Calculated properties

According to PBEsol, Mn4TaZr [F-43m, #216] has an electronic DOS in a window of about ±0.2 eV centered on the Fermi energy of 1.274 states/eV per atom, a spin polarization around the Fermi energy of 16.21 %, a G_H of 61.40 GPa, a VRH Young's modulus of 168.9 GPa, a single-crystal elastic constant C11 of 309.2 GPa and a single-crystal elastic constant C12 of 185.1 GPa.
According to MS2, AgBaSn [C2, #5] has an electronic DOS in a window of about ±0.4 eV centered on the Fermi energy of 0.387 states/eV per atom.